First-principles data

Formula; Case; Theory; Remark; Result
Ni_4/β-Si3N4(10-10) with surface NH2 and NH densities of 4.5 and 4.5 nm⁻², respectively; most stable configuration found, no reaction with the surface; HSE06+D3(BJ)//r2SCAN+rVV10; "the same calculation in r2SCAN+rVV10 missed its lab check; may include a change of the surface itself; an atom lies within the surface"; energy gain per atom on clustering of isolated adatoms (positive if clustering is favourable) 1.07 eV
amorphous In-Ga-Zn oxide (In:Ga:Zn = 3:1:2); "Zn atom (bonded to 4 O; 2.50 Å from the defect) at an O vacancy holding two H (charge +2; as one H on metal and a hydroxyl; the missing O was bonded to 1 In and 2 Zn; nearest metals Zn at 1.9 Å, Zn at 2.0 Å, In at 2.1 Å, In at 3.3 Å and Ga at 3.4 Å)"; HSE06 on r2SCAN geometries; "such values missed their lab check; a learned potential made the glass"; C_Q(⁶⁷Zn) 19.1 MHz